Simulation summary

We ran r2SCAN on Hg2MgSe2Te8Zn7 (space group Cm) (remark: doubtful: it includes the strain energy of another functional's geometry) and found that its alloy formation enthalpy from the R3m parent compounds HgZn4SeTe4 and HgMg4SeTe4 is -13.81 meV per atom.
When Hg2Mg7Se2Te8Zn (space group Cm) is calculated with HSE06 (remark: doubtful: it includes the strain energy of another functional's geometry), the alloy formation enthalpy from the R3m parent compounds HgZn4SeTe4 and HgMg4SeTe4 is 0.443 meV per atom.
We ran r2SCAN on HgMg2SeTe4Zn2 (space group Cm) (remark: doubtful: it includes the strain energy of another functional's geometry) and found that its alloy formation enthalpy from the R3m parent compounds HgZn4SeTe4 and HgMg4SeTe4 is 10.25 meV per atom.